Calculated properties

Calculations on a freestanding nanowire (growth direction [110], diameter 0.79 nm) of cubic Mo (molybdenum) (#229) (14 atoms per repeat) with PBEsol on rescaled r2SCAN geometries yield a density of states at the Fermi level of 1.79 states/(eV atom).